Formula & Case & Functional & Remark & Core-level Hf 4f7/2 binding energy (from the vacuum level of the adsorbate-free surface, calibrated to one measured line) [eV] \\
\hline
clean monoclinic HfO2(-111) slab & surface Hf atom (bonded to 6 O, and to O of the adsorbate; 1.3 Å below the adsorbate-free surface's top heavy atom) beside intact adsorbed CF3COOH, coverage 0.76 per nm² & HSE06 ΔSCF on r2SCAN+rVV10 geometries & its lab check passed, but had no case like this; its calibration, in a metal, may not carry over; at best metastable, as a reacted form is lower; a bond of the surface opens; less sure for a transition metal in a compound & 21.71 \\